First-principles data

Within TM, Ti₅NbC₂As₂ (space group Amm2) (remark: doubtful: it includes the strain energy of another functional's geometry) is found to have a ΔHf of -0.99 eV/atom. Within RPA@r²SCAN, CaMgPH (space group R3̄m) (remark: doubtful: it includes the strain energy of another functional's geometry) is found to have a ΔHf of -0.92 eV/atom. Au₄AgIn (space group Cmmm) was studied in DFT (PBEsol), where its ΔHf equals -0.09 eV/atom. Within RPA@r²SCAN, HfZrAl (space group P6₃/mmc) is found to have a ΔHf of -0.31 eV/atom. CdPO2F (space group P21/m) was studied in vdW-DF2, where its ΔHf equals -1.71 eV/atom. RuNi₄Si₅ (space group Cmmm) was studied in vdW-DF2 (remark: doubtful: it includes the strain energy of another functional's geometry), where its ΔHf equals 0.08 eV/atom. Within hybrid DFT (HSE06), SrPdCu₄ (space group P6̄m2) (remark: doubtful: it includes the strain energy of another functional's geometry) is found to have a ΔHf of -0.23 eV/atom. Within MACE-MPA-0 (machine-learned potential), Zr₃NbIn₂C₂ (space group P3m1) is found to have a ΔHf of -0.67 eV/atom. Within DFT (LDA), Sc2CdGeO5 (space group P3m1) (remark: doubtful: it includes the strain energy of another functional's geometry) is found to have a ΔHf of -2.52 eV/atom. ordered Mg₀.₄Cd₀.₄Zn₀.₂Te (space group R3m) was studied in MACE-MPA-0 (machine-learned potential), where its ΔHf equals -0.47 eV/atom. Within RPA@r²SCAN, Pb₄N₂HBr (space group R3̄m) is found to have a ΔHf of 0.27 eV/atom. In the lab, CrS (monoclinic, C2/c) shows a formation enthalpy of -155.6 kJ/mol (298 K). CrS (chromium monosulfide) (space group P6₃/mmc) was studied in MACE-MPA-0 (machine-learned potential) (remark: not the ground state), where its ΔHf equals -0.47 eV/atom.